At the DFT-r2SCAN level, Sn3Ti2C5 (P3m1, no. 156) shows a heat of formation of 0.3 eV atom⁻¹.
At the DFT-HSE06 level, NbTaMg4N6 (Cm, no. 8) (remark: doubtful: it includes the strain energy of another functional's geometry) shows a heat of formation of -1.1 eV atom⁻¹.
At the AM05 level, Pd3Ti2 (C2/m, no. 12) (remark: doubtful: it includes the strain energy of another functional's geometry) shows a heat of formation of -0.6 eV atom⁻¹.
At the MS2 level, Ta2HfC3 (Immm, no. 71) (remark: doubtful: it includes the strain energy of another functional's geometry) shows a heat of formation of -0.7 eV atom⁻¹.
According to WC, InZn2AgS4 (I-42m, no. 121) has a heat of formation of -0.6 eV atom⁻¹.
According to DFT-r2SCAN, LaPdSb (F-43m) has a heat of formation of -1.3 eV atom⁻¹.
At the rMS-RPBEl level, BaSrCa2Zn (P4/mmm) shows a heat of formation of 0.0 eV atom⁻¹.
According to PBEsol+D3(BJ), SnGeO4 (I-4m2) has a heat of formation of -1.7 eV atom⁻¹.
At the DFT-HSE06 level, La3FeGe (P4mm) shows a heat of formation of 0.0 eV atom⁻¹.
At the DFT-PBEsol level, Ba4As2BrI (R-3m, no. 166) shows a heat of formation of -1.6 eV atom⁻¹.
According to vdW-DF-cx, In3Cr2NiO6 (C2/m) (remark: not the ground state; doubtful: it includes the strain energy of another functional's geometry) has a heat of formation of -1.5 eV atom⁻¹.
According to r2SCAN+D3(BJ), BiSe2S3F (P1, no. 1) has a heat of formation of -0.5 eV atom⁻¹.
According to SevenNet-l3i5 (machine-learned potential), BaScGa (P4/nmm) (remark: doubtful: it relaxed to a cell whose proportions differ from the given one's by over 8%) has a heat of formation of -0.4 eV atom⁻¹.
At the SevenNet-0 (machine-learned potential) level, ZnAuY2Si2 (P-6m2, no. 187) shows a heat of formation of -0.8 eV atom⁻¹.
According to DFT-PBEsol, BiInRb2I6 (R3, no. 146) has a heat of formation of -1.1 eV atom⁻¹.
At the DFT-r2SCAN level, SnGe3Si8 (P3m1, no. 156) shows a heat of formation of 0.1 eV atom⁻¹.